Task: estimate the DFT-HSE06 result for a neutral In vacancy (site 2 of 6) in In6AlPSb6 in P1 (28-atom supercell, elemental reference states) (remark: doubtful: it includes the strain energy of another functional's geometry).
Answer: formation energy 3.6 eV

Task: estimate the DFT-PBEsol result for neutral antisite Ge on the Sn sublattice (site 2 of 2) in SnGe2Si2 in Imm2 (30-atom supercell, elemental reference states).
Answer: formation energy -0.2 eV

Task: estimate the DFT-PBEsol result for neutral antisite Ni on the Fe sublattice in La2FeNiGe4 in Amm2 (32-atom supercell, elemental reference states) (remark: doubtful).
Answer: formation energy -1.1 eV

Q: What does r²SCAN+SOC give for a neutral As vacancy (site 2 of 2) in TaNb5As2P4 in Cm (36-atom cell, from the pure elements) (remark: doubtful: it includes the strain energy of another functional's geometry)?
A: The formation energy is 4.0 eV.